ωB97M(2)//PBE0-D3(BJ) predicts that the gas-phase reaction SiCl3(acac) → SiCl3 + acac (acac: acetylacetonato) (remark: not checked against measurements) has a bond dissociation enthalpy at 298 K of 410.4 kJ/mol. rev-vdW-DF2 gives the surface reaction CNCO_ads → CN_ads + CO_ads over Co(0001) (remark: not checked against measurements) a reaction energy with each species adsorbed separately of -1.10 eV. PBE0-D3(BJ) gives the gas-phase reaction GeH3(NEtMe) → GeH3(NHMe) + C2H4 an absolute value of the TS imaginary frequency of 1014 cm^-1, a TS C-H bond distance (cleaving bond) of 1.732 Å, a TS N-C bond distance (cleaving bond) of 1.565 Å and a length of the incipient N-H bond at the first-order saddle point of 1.139 Å. optB88-vdW//rev-vdW-DF2 gives the reaction Al(acac)(CH3)2* → Al(acac)(CH3)* + CH3* on Rh(211) (acac: acetylacetonate) (remark: the same calculation in rev-vdW-DF2 missed its lab check; an earlier saddle may be higher; the top lies below the separated reactants or products) an Ea from the adsorbed reactant of -0.01 eV and an apparent activation energy relative to the gas-phase reactant of -2.17 eV. PBEsol + transition-state theory with r2SCAN vibrations gives CuAl2 in I4/mcm (stoichiometric crystal) (remark: the same calculation in r2SCAN missed its lab check on diffusion in compounds; a lower path may exist) an Ea(Al, ∥ c, 300 °C) for net transport, non-tracer of 1.91 eV, a log10 D_Al (cm²/s) at 100 °C, ∥ c, net transport, not tracer of -27.3, a log10 D_Al (cm²/s) at 300 °C, ∥ c, net transport, not tracer of -18.3 and a log10 D_Al (cm²/s) at 400 °C, ∥ c, net transport, not tracer of -15.8. r2SCAN+rVV10 predicts that the reaction O-H* + HfCp(NMe2)3 → O-Hf(C5H5)(NMe2)2* + HNMe2 (HfCp(NMe2)3 = (cyclopentadienyl)tris(dimethylamido)hafnium) at a full inhibitor layer of benzenethiol (bound by PhSH + OH* → C6H5S* + H2O; 4.2 per nm²), less one molecule per cell, on amorphous HfO2 with 6.7 OH per nm² (1.19 nm² cell) (remark: not checked against measurements; a surface atom is drawn up, over an unknown barrier; from a constrained structure, not a true saddle; one patch of a glass that a learned potential made; the true top may be higher) has a transition-state energy relative to the separated reactants of 0.04 eV, an ETS − EIS, with the adsorbed state as initial state (IS) of 0.94 eV and a ΔE‡ shift of the TS level by the inhibitor (inhibited − uninhibited, best site on each) of 1.77 eV. HSE06 on r2SCAN geometries predicts that an O atom (bonded to 2 In, 1 Ga and 2 Zn; to 2 In, 1 Ga and 1 Zn without the defect; 1.79 Å from the defect) at an O vacancy (charge +2; the missing O was bonded to 1 In, 1 Ga and 2 Zn; nearest metals Zn at 1.9 Å, Ga at 2.0 Å, In at 2.0 Å, Zn at 2.7 Å and Zn at 3.7 Å) in amorphous In-Ga-Zn-O (In:Ga:Zn = 2:1:1) (remark: such values missed their lab check; a learned potential made the glass; includes a lasting rearrangement of the glass) has a ¹⁷O quadrupole coupling constant (C_Q) of -3.83 MHz. PBEsol + Boltzmann transport with a constant mean free path predicts that cubic Mo3Re2C in #213 (structure optimized with r2SCAN) (remark: the same calculation in r2SCAN missed its lab check) has a single-band carrier concentration at 295 K from the absolute value of the mean RH of 3.70 ×10²² cm⁻³ and a carrier Hall mobility normalised to a mean free path of 1 nm at 295 K of 0.881 cm²/Vs. ωB97M-V//ωB97X-D3(BJ) gives the gas-phase ion-pair formation e⁻ + AlMe3(thf) → AlMe2(thf)⁺ + CH3⁻ + e⁻ (thf: tetrahydrofuran) (remark: not checked against measurements) a thermodynamic threshold energy at 0 K of 8.08 eV. r2SCAN+rVV10 predicts that a freestanding (010) film of orthorhombic TiO2 (brookite, space group Pbca) with a thickness of 6 cation layers (indices based on a 9.2 × 5.4 × 5.1 Å unit cell, bare surfaces) (remark: not checked against measurements) has a ⟨dM–O⟩ for surface μ_2-O of 1.83 Å, a mean Bader charge of 2-coordinate oxygen at the surface of -1.08 e, a ⟨dM–O⟩ for surface μ_3-O of 1.94 Å and a mean Bader charge of 3-coordinate oxygen at the surface of -1.17 e. DFT (LDA) predicts that cerium-doped HfO2 in the polar Pca2_1 phase, Ce on 6.25% of cation sites (σ = 0, one Hf30Ce2O64 SQS supercell, coherent polarization reversal with polar/spacer layer exchange) (remark: not checked against measurements; another path to the same state is lower) has a ferroelectric switching barrier of 126.0 meV per formula unit. HISS gives missing O atom near the interface of amorphous HfO2 with amorphous In3GaZn2O8 (z = 6.6 Å into a-In3GaZn2O8 (z = 0 at interface 2), bonding neighbors: 1 Ga, 1 In, 1 Zn) (remark: one site in one model; a metastable level in HSE06; the glass itself may hold the carrier; the defect moves or rebonds away from this site; a nearby site is lower; a lower state of another sort isn't counted; not converged with the cell's size; a lower structure may be missing; the same calculation in HSE06 missed its lab check) an ε(+2/+1) − E_VBM, a-In3GaZn2O8 of 2.70 eV. DFT (r2SCAN) predicts that an O2 molecule at an interstitial site in amorphous InGaZnO with an In:Ga:Zn ratio of 5:1:6 (EF = E_CBM, with respect to O2(g)) (remark: a learned potential made the glass; not checked against measurements, and a related check on crystals missed; without dispersion) has a standard deviation of the energy of formation at charge 0 across sites neighbouring voids of 0.23 eV, a standard deviation of the energy of formation at charge -1 across sites neighbouring voids of 0.21 eV and a standard deviation of the energy of formation at charge -2 across sites neighbouring voids of 0.22 eV. RPBE//r2SCAN+rVV10 gives the reaction SiMe3(NMe2) → SiMe3* + NMe2* (SiMe3(NMe2) = (dimethylamino)trimethylsilane) on bare WC(0001), ending in W (0.88 nm² periodic slab model) (remark: r2SCAN+rVV10 missed its lab check on barriers; a higher saddle may lie on the way; a lower, reacted state exists; an unconfirmed saddle) an ETS − EIS, with the adsorbed state as initial state (IS) of 0.94 eV. HSE06 on r2SCAN geometries gives an H atom (neighbours Zn at 1.69 Å (which has 3 O), Zn at 1.69 Å (3 O); nearest O at 2.68 and 2.79 Å) at an O vacancy holding one H (charge 0; as H on metal; the missing O was bonded to 2 Ga and 2 Zn; nearest metals Zn at 1.9 Å, Zn at 2.0 Å, Ga at 2.4 Å, Ga at 2.4 Å and Zn at 3.1 Å) in amorphous Ga-Zn-O with Ga:Zn = 1:1 (remark: not checked against measurements; a learned potential made the glass; this form is never the stable one in HSE06) a Fermi contact term of the ¹H hyperfine interaction of 8 MHz, a principal ¹H hyperfine coupling constant of least magnitude of 6.7 MHz, a ¹H HFCC (intermediate-magnitude principal component) of 7.2 MHz and an A_max(¹H) (hyperfine principal value of largest magnitude) of 10.0 MHz. ωB97M-V//ωB97X-D3(BJ) predicts that gaseous MoH2F2 (name: difluorodihydridomolybdenum) (remark: a ground state's spin is unsure) has a Mo(4d) character of the hole left by vertical ionisation of 79 %, a F(2p) character of the hole left by vertical ionisation of 18 % and a √⟨r²⟩ of the orbital emptied upon vertical ionization of 1.2 Å.